First-principles data

[DFT-r2SCAN] BaAlGeH (P3m1, trigonal): net magnetic moment μ = 0.00 Bohr magnetons per atom
[DFT-r2SCAN] Rh2CdTe (P4/nmm): net magnetic moment μ = 0.00 Bohr magnetons per atom